First-principles data

With r²SCAN, we obtain for trigonal RuAg in P3m1 (in the unit cell of RuIr) a resistivity times mean free path, ρλ (along c) of 15.32 10⁻¹⁶ Ω m². With GGA-PBEsol, we obtain for tetragonal Ti2O in P42/mnm a resistivity times mean free path, ρλ (along c) of 10.63 10⁻¹⁶ Ω m².